DFT results

HSE06 gives a Si atom occupying a Hf lattice site next to N in an interstitial position (Si_Hf–N_i) in monoclinic HfO2 (P2_1/c) (in its lowest form at each charge) (remark: not checked against measurements) a relaxation volume of the defect with charge +1, electron chemical potential at the VBM of 5.0 Å3, a relaxation volume of the defect with charge +1, electron chemical potential at the CBM of 5.0 Å3, a gradient of formation energy against tensile biaxial strain, (001) plane, charge +1, p-type limit (E_F at VBM) of 38 meV/% and a formation energy strain slope, uniaxial tension ∥ [100], q = +1, E_F − E_VBM = 0 of -55 meV/%. HSE06 predicts that a Ge atom occupying an Al lattice site next to H in an interstitial position (Ge_Al–H_i) in wurtzite AlN (P6_3mc) (in its lowest form at each charge) (remark: not checked against measurements) has a relaxation volume ΔV_rel of the 0 charge state of 3.8 Å3, a strain derivative of the formation energy in charge state 0 under tensile biaxial strain in the (001) plane of -8 meV/%, a strain derivative of the defect formation energy for uniaxial stress along [100] (tensile strain positive), charge state 0, minimum over defect orientations of -5 meV/% and a rate of change of the formation energy with uniaxial-stress tensile strain along [100], q = 0, highest value over orientations of -2 meV/%. r2SCAN predicts that a F atom occupying an O lattice site next to a vacancy on the O sublattice (F_O–V_O) in zircon-type HfO4Si (in its lowest form at each charge) (remark: not checked against measurements) has a relaxation volume of the defect with charge +1, electron chemical potential at the VBM of -2.8 Å3, a relaxation volume of the defect with charge +1, electron chemical potential at the CBM of 1.2 Å3, a gradient of formation energy against tensile biaxial strain, (001) plane, charge +1, p-type limit (E_F at VBM) of 44 meV/%, a strain derivative of the defect formation energy for uniaxial stress along [100] (tensile strain positive), charge state +1, E_F at the VBM, minimum over defect orientations of -14 meV/% and a max. dE_f/dε over orientations (uniaxial stress ∥ [100], tensile ε > 0, q = +1, E_F = E_VBM) of 55 meV/%. HSE06 gives P on Ge's site next to interstitial O in diamond-cubic Ge (Fd-3m) (in its lowest form at each charge) a relaxation volume of the defect with charge +1, electron chemical potential at the VBM of 10.0 Å3, a relaxation volume of the defect with charge +1, electron chemical potential at the CBM of 18.2 Å3, a biaxial strain coefficient of the defect formation energy ((001) plane, tensile positive), lowest value over all orientations, charge state +1, Fermi energy at the valence-band edge of -64 meV/%, a max. slope of formation energy vs. (001) biaxial tensile strain across orientational variants of the defect, q = +1, E_F = VBM of -56 meV/%, a strain derivative of the defect formation energy for uniaxial stress along [110] (tensile strain positive), charge state +1, E_F at the VBM, minimum over defect orientations of -80 meV/% and a max. dE_f/dε over orientations (uniaxial stress ∥ [110], tensile ε > 0, q = +1, E_F = E_VBM) of 17 meV/%. r2SCAN predicts that substitutional N (N_C) in cubic C (Fd-3m) (in its lowest form at each charge) has a relaxation volume of the defect with charge -1, electron chemical potential at the VBM of 2.4 Å3, a relaxation volume of the defect with charge -1, electron chemical potential at the CBM of 1.6 Å3, a gradient of formation energy against tensile biaxial strain, (001) plane, charge -1, p-type limit (E_F at VBM) of -122 meV/%, a strain derivative of the defect formation energy for uniaxial stress along [110] (tensile strain positive), charge state -1, E_F at the VBM, minimum over defect orientations of -175 meV/% and a max. dE_f/dε over orientations (uniaxial stress ∥ [110], tensile ε > 0, q = -1, E_F = E_VBM) of 54 meV/%. HSE06 gives the vacancy next to the vacancy (V_Si–V_Si) in diamond cubic Si (in its lowest form at each charge) (remark: the spin is unsure) a relaxation volume ΔV_rel of the 0 charge state of -28.5 Å3, a lower bound over defect orientations of the formation energy change per unit tensile biaxial strain in the (001) plane, defect charge 0 of 112 meV/%, an upper bound over defect orientations of the formation energy change per unit tensile biaxial strain in the (001) plane, defect charge 0 of 434 meV/%, a strain derivative of the defect formation energy for uniaxial stress along [110] (tensile strain positive), charge state 0, minimum over defect orientations of 10 meV/% and a rate of change of the formation energy with uniaxial-stress tensile strain along [110], q = 0, highest value over orientations of 395 meV/%. r2SCAN predicts that substitutional Be (Be_Rh) in face-centered cubic Rh (remark: the same calculation in PBEsol missed its lab check) has a relaxation volume of -3.7 Å3, a slope of the defect formation energy versus biaxial strain in the (111) plane (tensile positive) of 94 meV/% and a ∂E_form/∂ε for [100] uniaxial loading with free lateral relaxation, tensile strain positive of 25 meV/%. r2SCAN predicts that O on C's site in 4H-SiC (P63mc) (in its lowest form at each charge) (remark: not checked against measurements) has a relaxation volume ΔV_rel of the 0 charge state of 2.8 Å3, a strain derivative of the formation energy in charge state 0 under tensile biaxial strain in the (001) plane of -39 meV/%, a strain derivative of the defect formation energy for uniaxial stress along [100] (tensile strain positive), charge state 0, minimum over defect orientations of -79 meV/% and a rate of change of the formation energy with uniaxial-stress tensile strain along [100], q = 0, highest value over orientations of 113 meV/%. HSE06 gives N on O's site next to Ti on Ga's site in beta-Ga2O3 (C2/m) (in its lowest form at each charge) (remark: not checked against measurements) a relaxation volume ΔV_rel of the 0 charge state of 2.4 Å3, a strain derivative of the formation energy in charge state 0 under tensile biaxial strain in the (001) plane of -49 meV/% and a formation energy change per unit tensile strain under [100] uniaxial stress, defect charge 0 of -17 meV/%. r2SCAN predicts that N in an interstitial position (N_i) in orthorhombic Al3Ni5 (Cmmm) (with the a axis shorter than b) has a ΔV_rel, 192-site supercell of 8.6 Å3, a separation between the defect atom and its nearest Ni neighbour of 1.85 Å and a net atomic charge of the N defect atom from Bader analysis of -2.04 e. HSE06 predicts that a B atom occupying a Si lattice site next to a vacancy on the N sublattice (B_Si–V_N) in beta-N4Si3 (in its lowest form at each charge) (remark: not checked against measurements) has a relaxation volume ΔV_rel of the 0 charge state of -8.4 Å3, a strain derivative of the formation energy in charge state 0 under tensile biaxial strain in the (001) plane of 144 meV/%, a strain derivative of the defect formation energy for uniaxial stress along [100] (tensile strain positive), charge state 0, minimum over defect orientations of -37 meV/% and a rate of change of the formation energy with uniaxial-stress tensile strain along [100], q = 0, highest value over orientations of 151 meV/%. r2SCAN predicts that a F atom occupying an O lattice site next to a P atom occupying a Si lattice site (F_O–P_Si) in alpha-quartz O2Si (P3_221) (in its lowest form at each charge) (remark: not checked against measurements) has a relaxation volume ΔV_rel of the 0 charge state of 19.1 Å3, a strain derivative of the formation energy in charge state 0 under tensile biaxial strain in the (001) plane of -96 meV/%, a strain derivative of the defect formation energy for uniaxial stress along [100] (tensile strain positive), charge state 0, minimum over defect orientations of -50 meV/% and a rate of change of the formation energy with uniaxial-stress tensile strain along [100], q = 0, highest value over orientations of -21 meV/%. r2SCAN predicts that a vanadium atom occupying an Al lattice site in cubic AlRu (Pm-3m) has a ΔV_rel, 216-site supercell of -0.2 Å3, a separation between the defect atom and its nearest Ru neighbour of 2.57 Å and a net atomic charge of the V defect atom from Bader analysis of 1.23 e. HSE06 predicts that C in an interstitial position (C_i) in tetragonal GeO2 (in the lowest form on its migration path) (remark: not checked against measurements) has a relaxation volume of the defect with charge +4, electron chemical potential at the VBM of 16.5 Å3 and a relaxation volume of the defect with charge +4, electron chemical potential at the CBM of 50.3 Å3. DD-r2SCAN predicts that Mn on Zn's site in wurtzite ZnO (P63mc) (in its lowest form at each charge) (remark: not checked against measurements) has a relaxation volume of the defect with charge +2, electron chemical potential at the VBM of 5.3 Å3, a relaxation volume of the defect with charge +2, electron chemical potential at the CBM of 10.2 Å3, a gradient of formation energy against tensile biaxial strain, (001) plane, charge +2, p-type limit (E_F at VBM) of -114 meV/%, a strain derivative of the defect formation energy for uniaxial stress along [100] (tensile strain positive), charge state +2, E_F at the VBM, minimum over defect orientations of -60 meV/% and a max. dE_f/dε over orientations (uniaxial stress ∥ [100], tensile ε > 0, q = +2, E_F = E_VBM) of -17 meV/%. DD-r2SCAN predicts that F on O's site next to F on O's site in alpha-Al2O3 (R-3c) (in its lowest form at each charge) (remark: the pair may not be bound; not checked against measurements) has a relaxation volume of the defect with charge +2, electron chemical potential at the VBM of 3.8 Å3, a relaxation volume of the defect with charge +2, electron chemical potential at the CBM of 19.9 Å3, a gradient of formation energy against tensile biaxial strain, (001) plane, charge +2, p-type limit (E_F at VBM) of 76 meV/%, a strain derivative of the defect formation energy for uniaxial stress along [100] (tensile strain positive), charge state +2, E_F at the VBM, minimum over defect orientations of 14 meV/% and a max. dE_f/dε over orientations (uniaxial stress ∥ [100], tensile ε > 0, q = +2, E_F = E_VBM) of 51 meV/%. r2SCAN predicts that the V_Ti–N complex in tetragonal AlTi (P4/mmm) (N next to 2 Al and 3 Ti) (remark: run without spin, though r2SCAN would give the crystal moments; rough, from a coarse k-mesh) has a relaxation volume of -2.1 Å3. PBEsol predicts that substitutional Sc (Sc_W) in bcc W (remark: this method missed its lab check) has a relaxation volume of 2.1 Å3, a slope of the defect formation energy versus biaxial strain in the (110) plane (tensile positive) of -48 meV/% and a ∂E_form/∂ε for [100] uniaxial loading with free lateral relaxation, tensile strain positive of -18 meV/%. r2SCAN predicts that a Ti atom occupying a Ga lattice site (Ti_Ga) in monoclinic GaInO4Zn (P2/m) (with its cations ordered, in its lowest form at each charge) (remark: not checked against measurements) has a relaxation volume of the defect with charge +1, electron chemical potential at the VBM of 4.5 Å3, a relaxation volume of the defect with charge +1, electron chemical potential at the CBM of 7.6 Å3, a gradient of formation energy against tensile biaxial strain, (001) plane, charge +1, p-type limit (E_F at VBM) of 73 meV/% and a formation energy strain slope, uniaxial tension ∥ [100], q = +1, E_F − E_VBM = 0 of 19 meV/%. HSE06 predicts that Ga on N's site in wurtzite GaN (P63mc) (in its lowest form at each charge) (remark: not checked against measurements) has a relaxation volume of the defect with charge -1, electron chemical potential at the VBM of 19.9 Å3, a relaxation volume of the defect with charge -1, electron chemical potential at the CBM of 13.8 Å3, a gradient of formation energy against tensile biaxial strain, (001) plane, charge -1, p-type limit (E_F at VBM) of -299 meV/%, a strain derivative of the defect formation energy for uniaxial stress along [100] (tensile strain positive), charge state -1, E_F at the VBM, minimum over defect orientations of -149 meV/% and a max. dE_f/dε over orientations (uniaxial stress ∥ [100], tensile ε > 0, q = -1, E_F = E_VBM) of -78 meV/%. r2SCAN predicts that interstitial N in Al3V (I4/mmm) (D022 structure) has a ΔV_rel, 256-site supercell of 5.8 Å3 and a separation between the defect atom and its nearest Al neighbour of 1.95 Å. r2SCAN predicts that O on Si's site in Ru2Si (Pnma) has a ΔV_rel, 192-site supercell of -2.3 Å3, a separation between the defect atom and its nearest Ru neighbour of 2.06 Å, an off-center displacement of the O defect atom of 0.61 Å and a net atomic charge of the O defect atom from Bader analysis of -0.93 e. HSE06 gives a Si atom occupying an In lattice site next to a vacancy on the In sublattice (Si_In–V_In) in bixbyite In2O3 (Ia-3) (in the lowest form on its migration path) (remark: a rival form or path lies close; not checked against measurements) a relaxation volume of the defect with charge -2, electron chemical potential at the VBM of 1.8 Å3 and a relaxation volume of the defect with charge -2, electron chemical potential at the CBM of -10.0 Å3. DD-r2SCAN predicts that a Cu atom occupying a Hf lattice site (Cu_Hf) in monoclinic HfO4Zr (Pc) (an ordered alloy, in its lowest form at each charge) (remark: not checked against measurements) has a relaxation volume of the defect with charge -2, electron chemical potential at the VBM of 1.3 Å3 and a relaxation volume of the defect with charge -2, electron chemical potential at the CBM of -3.0 Å3. r2SCAN gives the V_Ti–P complex in orthorhombic Si2Ti (Fddd) (P next to 7 Si and 4 Ti, one Si atom moved from its own site to a site of Ti) (remark: rough, from a coarse k-mesh) a relaxation volume of 1.0 Å3. DD-r2SCAN predicts that a B antisite on the N site (B_N) in c-BN (in its lowest form at each charge) (remark: not checked against measurements) has a relaxation volume of the defect with charge -2, electron chemical potential at the VBM of 5.7 Å3, a relaxation volume of the defect with charge -2, electron chemical potential at the CBM of 4.5 Å3, a gradient of formation energy against tensile biaxial strain, (001) plane, charge -2, p-type limit (E_F at VBM) of -230 meV/% and a formation energy strain slope, uniaxial tension ∥ [110], q = -2, E_F − E_VBM = 0 of -116 meV/%. r2SCAN predicts that Ta on Al's site in Al3Sc (Pm-3m) has a ΔV_rel, 216-site supercell of 7.1 Å3, a separation between the defect atom and its nearest Al neighbour of 2.82 Å and a net atomic charge of the Ta defect atom from Bader analysis of -0.73 e.